Calculated properties

PBEsol ΔSCF on r2SCAN+rVV10 geometries gives a surface Zn atom (bonded to 3 O, and to Cl of the adsorbate; 1.7 Å below the adsorbate-free surface's top heavy atom) beside reacted SiH2Cl2 (split into ClH2Si (on O and Zn) and Cl (on Ga)) on bare amorphous InGaZnO4 (coverage 0.86 per nm²) (remark: its lab check passed, but had no case like this; one small patch, and a learned potential made the glass; other products may be lower) a ΔBE(Zn 2p3/2) vs. the substrate peak of 0.51 eV.
optB88-vdW//r2SCAN+rVV10 predicts that the reaction Ru(chd)(CO)3 → Ru(chd)(CO)2* + CO (Ru(chd)(CO)3 = tricarbonyl(1,3-cyclohexadiene)ruthenium) on amorphous MoO3 with 4.1 OH per nm² (a model of molybdenum's native oxide) (1.46 nm² cell) (remark: r2SCAN+rVV10 missed its lab check on barriers; from a constrained structure, not a true saddle; one patch of a glass that a learned potential made) has a ΔE_TS (vs. separated reactants) of -0.28 eV.